{"compound": "tetragonal ordered Zr₀.₆Ti₀.₄N", "space_group": "I4/mmm", "system": "neutral titanium antisite on the zirconium site (Ti_Zr) (site 2 of 2), 50-site supercell", "method": "HISS", "DOS within ~0.4 eV of EF [states/eV per atom]": 0.329}